Within HSE12, a (110)-oriented surface of MgZrAg (P4/nmm) (11.6 Å thick film) is found to have a theoretical energy gap of 0.00 eV.
Pb_Ca⁰ in Sr2CaPbS4 (P2/m) (relative to the pure elements, supercell of 32 atoms) was studied in r2SCAN+rVV10 (remark: doubtful: it includes the strain energy of another functional's geometry), where its E_form equals 3.50 eV.
Within BEEF-vdW, the (010) surface of Ba4TeI4 (C2/m) (4.9 Å film) is found to have an E_vac − EF of 2.58 eV.
A (110)-oriented surface of BaPdO3 (C2/m) (9.7 Å thick film) was studied in HSE06, where its theoretical minimum direct band gap equals 3.467 eV.
Within r2SCAN, CaCuP2 (Cmcm) is found to have a ΔEf of -0.67 eV atom⁻¹.
Within MACE-MPA-0 (machine-learned potential), a neutral Sn vacancy in Ca2SnS4 (Pbam) (28-atom cell, from the pure elements) is found to have an E_form of 5.68 eV.
Within DD-r2SCANH, Mn_Zn in Ba2ZnO3 (C2/c) (1 out of 4) (remark: doubtful: differences from other cells or methods may come from unequal k-meshes, smearings or other settings) is found to have a maximum atom-resolved spin moment of 4.434 Bohr magnetons.
Within HSE06, a (110)-oriented surface of IrRhIn2 (Fm-3m) (11.3 Å thick film) is found to have an E_vac − EF of 4.80 eV.